Calculated properties

r2SCAN+rVV10 gives the reaction Mg(C5H5)2(g) → MgC5H5* + C5H5* (dissociative adsorption; MgC5H5 goes to the N atom and C5H5 to the Ga atom) at two top atoms that surface each other across a trough (bare Ga and bare N) on clean GaN (10-10) facet (1.32 nm² cell) a zero-point correction to the reaction energy (from the separated reactants to the product) of -0.01 eV.